{"compound": "SnGe2Si2", "space_group": "R3m", "system": "-1.2% biaxial strain in the (0001) plane", "method": "DFT (PBE)", "lattice constant a [Å]": 4.024, "lattice constant c [Å]": 51.47, "density [g/cm³]": 4.419, "mean distance to the nearest neighbour [Å]": 2.471, "shortest distance from Sn to its first shell of neighbours [Å]": 2.602, "longest distance from Sn to its first shell of neighbours [Å]": 2.744}
{"compound": "MgNiZn", "space_group": "Imma", "system": "at 6 GPa", "method": "DFT (PBEsol)", "lattice constant a [Å]": 4.826, "lattice constant b [Å]": 4.981, "lattice constant c [Å]": 6.670, "density [g/cm³]": 6.147, "mean distance to the nearest neighbour [Å]": 2.519, "shortest distance from Ni to its first shell of neighbours [Å]": 2.406}
{"compound": "MgGaInO4", "space_group": "R3m", "method": "DFT (PBEsol)", "lattice constant a [Å]": 3.345, "lattice constant c [Å]": 25.30, "density [g/cm³]": 5.542, "mean distance to the nearest neighbour [Å]": 1.988}
{"compound": "SnSrRb2IBr5", "space_group": "Pmmm", "method": "DFT (PBEsol)", "lattice constant a [Å]": 5.798, "lattice constant b [Å]": 6.110, "lattice constant c [Å]": 11.65, "density [g/cm³]": 3.636, "mean distance to the nearest neighbour [Å]": 3.133, "shortest distance from Rb to its first shell of neighbours [Å]": 3.974}
{"compound": "WSeS", "space_group": "Cm", "system": "-2% biaxial strain in the (001) plane", "method": "PBE+D3(BJ)", "lattice constant a [Å]": 5.462, "lattice constant b [Å]": 9.454, "lattice constant c [Å]": 6.563, "density [g/cm³]": 8.986, "mean distance to the nearest neighbour [Å]": 2.436, "shortest distance from S to its first shell of neighbours [Å]": 2.388}
{"compound": "fluorite-type CuAl2", "experimental value": "CuAl2 (θ, I4/mcm): density 4.36 g/cm³", "method": "DFT (PBEsol)", "lattice constant a [Å]": 5.723, "density [g/cm³]": 4.165, "mean distance to the nearest neighbour [Å]": 2.478, "shortest distance from Cu to its first shell of neighbours [Å]": 2.478, "longest distance from Cu to its first shell of neighbours [Å]": 2.478}
{"compound": "Zn7FeGe4O16", "space_group": "P-1", "method": "PBE+U", "lattice constant a [Å]": 5.006, "lattice constant b [Å]": 6.201, "lattice constant c [Å]": 10.87}
{"compound": "ZnSnPAs", "space_group": "I212121", "system": "-0.75% uniaxial strain along [001]", "method": "DFT (PBEsol)", "lattice constant a [Å]": 5.725, "lattice constant b [Å]": 5.753, "lattice constant c [Å]": 11.43, "density [g/cm³]": 5.117, "mean distance to the nearest neighbour [Å]": 2.426, "shortest distance from As to its first shell of neighbours [Å]": 2.446}
{"compound": "NbScSr2O6", "space_group": "P4/mmm", "method": "r2SCAN meta-GGA", "lattice constant a [Å]": 4.051, "lattice constant c [Å]": 8.145, "density [g/cm³]": 5.083, "mean distance to the nearest neighbour [Å]": 2.135}
{"compound": "trigonal tellurium", "system": "[1-100] axis strained uniaxially by +2.25%", "experimental value": "unstrained Te (A8, P3121): a = 4.456, c = 5.927 Å (298 K); unstrained Te (hexagonal chains, P3121): density 6.25 g/cm³ (298 K)", "method": "DFT (PBEsol)", "lattice constant a [Å]": 4.387, "lattice constant c [Å]": 5.914, "density [g/cm³]": 6.537, "mean distance to the nearest neighbour [Å]": 2.903, "shortest distance from Te to its first shell of neighbours [Å]": 2.900, "longest distance from Te to its first shell of neighbours [Å]": 2.907}
{"compound": "RePtSe2Te2", "space_group": "Pm", "method": "r2SCAN+rVV10", "lattice constant a [Å]": 5.684, "lattice constant b [Å]": 3.577, "lattice constant c [Å]": 6.861, "density [g/cm³]": 9.471, "mean distance to the nearest neighbour [Å]": 2.554, "β of the conventional cell [°]": 93.29}
{"compound": "GaIn3", "space_group": "Cmmm", "system": "(100) plane strained biaxially by -4.5%", "method": "r2SCAN meta-GGA", "lattice constant a [Å]": 6.884, "lattice constant b [Å]": 9.160, "lattice constant c [Å]": 3.077, "density [g/cm³]": 7.090, "mean distance to the nearest neighbour [Å]": 3.077, "shortest distance from In to its first shell of neighbours [Å]": 3.077}
{"compound": "Ga3NSe3", "space_group": "P-62m", "system": "under 4.5 GPa", "method": "PBE+D3(BJ)", "lattice constant a [Å]": 7.079, "lattice constant c [Å]": 3.587, "density [g/cm³]": 4.908, "mean distance to the nearest neighbour [Å]": 2.042, "shortest distance from Ga to its first shell of neighbours [Å]": 1.840, "longest distance from Ga to its first shell of neighbours [Å]": 1.840}
{"compound": "MgZnCl4", "space_group": "C2/m", "method": "PBE+D3(BJ)", "lattice constant a [Å]": 11.92, "lattice constant b [Å]": 3.589, "lattice constant c [Å]": 6.211, "density [g/cm³]": 2.938, "mean distance to the nearest neighbour [Å]": 2.480, "β of the conventional cell [°]": 99.97}
{"compound": "MnPdLiF6", "space_group": "P42nm", "method": "PBE+U", "lattice constant a [Å]": 4.762, "lattice constant c [Å]": 9.943}
{"compound": "VNbSe4", "space_group": "Cmmm", "system": "-1% biaxial strain in the (001) plane", "method": "DFT (PBEsol)", "lattice constant a [Å]": 8.583, "lattice constant b [Å]": 8.646, "lattice constant c [Å]": 3.383, "density [g/cm³]": 6.082, "mean distance to the nearest neighbour [Å]": 2.445, "shortest distance from V to its first shell of neighbours [Å]": 2.412}